Calculations on gaseous Ga(O)Me (name: methyloxogallium) with ωB97M-V//ωB97X-D3(BJ) yield a change in cation energy upon geometry optimization from the neutral structure of -0.24 eV. With ωB97M-V//ωB97X-D3(BJ), we obtain for gaseous ZrH4 (name: zirconium tetrahydride) a change in cation energy upon geometry optimization from the neutral structure (cation rearranges) of -2.91 eV and a change in anion energy upon geometry optimization from the neutral structure of -0.18 eV. With ωB97M-V//ωB97X-D3(BJ), we obtain for gaseous SiOCl2 (name: dichlorooxosilicon) a change in cation energy upon geometry optimization from the neutral structure of -0.57 eV and a change in anion energy upon geometry optimization from the neutral structure of -1.41 eV. Calculations on gaseous Cu(OAc)2 (name: bis(acetato)copper) with ωB97M-V//ωB97X-D3(BJ) (remark: spin-contaminated) yield a change in cation energy upon geometry optimization from the neutral structure of -0.58 eV. With ωB97M-V//ωB97X-D3(BJ), we obtain for gaseous Ni(CO)(N2) (name: carbonyl(dinitrogen)nickel) a change in cation energy upon geometry optimization from the neutral structure of -0.28 eV and a change in anion energy upon geometry optimization from the neutral structure of -0.18 eV. Calculations on gaseous AlCl(NH2)2 (name: diamidochloroaluminium) with ωB97M-V//ωB97X-D3(BJ) yield a change in cation energy upon geometry optimization from the neutral structure of -0.29 eV. Calculations on gaseous HfH2 (name: hafnium dihydride) with ωB97M-V//ωB97X-D3(BJ) (remark: spin-contaminated) yield a change in cation energy upon geometry optimization from the neutral structure of -0.25 eV and a change in anion energy upon geometry optimization from the neutral structure of -0.05 eV. Calculations on gaseous Nb(NMe2)2 (name: bis(dimethylamido)niobium) with ωB97M-V//ωB97X-D3(BJ) yield a change in cation energy upon geometry optimization from the neutral structure of -0.41 eV and a change in anion energy upon geometry optimization from the neutral structure of -0.04 eV. Calculations on gaseous SiMe(NEt2) (name: (diethylamido)(methyl)silicon) with ωB97M-V//ωB97X-D3(BJ) yield a change in cation energy upon geometry optimization from the neutral structure of -0.47 eV. With ωB97M-V//ωB97X-D3(BJ), we obtain for gaseous Mo(C4H6)(CO)2 (name: (butadiene)dicarbonylmolybdenum) (remark: a ground state's spin is unsure) a change in cation energy upon geometry optimization from the neutral structure of -0.31 eV. With ωB97M-V//ωB97X-D3(BJ), we obtain for gaseous Al(SiCl3)Cl2 (name: dichloro(trichlorosilyl)aluminium) a change in cation energy upon geometry optimization from the neutral structure (cation rearranges) of -1.29 eV and a change in anion energy upon geometry optimization from the neutral structure of -1.01 eV. Calculations on gaseous Ta(SH)4 (name: tetrakis(sulfanyl)tantalum) with ωB97M-V//ωB97X-D3(BJ) yield a change in cation energy upon geometry optimization from the neutral structure of -0.46 eV. Calculations on gaseous Si(NSi2H6) (name: (disilylamido)silicon) with ωB97M-V//ωB97X-D3(BJ) yield a change in cation energy upon geometry optimization from the neutral structure of -0.40 eV and a change in anion energy upon geometry optimization from the neutral structure of -0.28 eV. With ωB97M-V//ωB97X-D3(BJ), we obtain for gaseous BaBr (name: barium monobromide) a change in cation energy upon geometry optimization from the neutral structure of 0.02 eV and a change in anion energy upon geometry optimization from the neutral structure of -0.08 eV. Calculations on gaseous CoCl2(OMe2) (name: dichloro(dimethyl ether)cobalt) with ωB97M-V//ωB97X-D3(BJ) yield a change in cation energy upon geometry optimization from the neutral structure of -0.51 eV and an E⁻(R_anion) − E⁻(R_neutral) for an anion made of weakly interacting fragments of -0.46 eV. Calculations on gaseous Ta(CH2Ph)Cl4 (name: (benzyl)tetrachlorotantalum) with ωB97M-V//ωB97X-D3(BJ) yield a change in cation energy upon geometry optimization from the neutral structure of -0.66 eV and a change in anion energy upon geometry optimization from the neutral structure of -0.25 eV.